Computed values

| formula | space group | system | functional | remark | isotropic ¹³⁹La hyperfine coupling a [MHz] | axial ¹³⁹La hyperfine coupling b (A∥ = a + 2b) [MHz] |
|---|---|---|---|---|---|---|
| hexagonal La2O3 | P-3m1 | Ge on La's site, charge -2, spin 1/2, about C1 symmetry, nucleus: La with 7 O at 2.34 to 2.88 Å and 1 Ge at 3.25 Å, 3.25 Å from the atom with the most spin | r2SCAN on HSE06 geometries | this charge is never the stable one; the isotropic part lacks core polarization | -10.5 | 1.02 |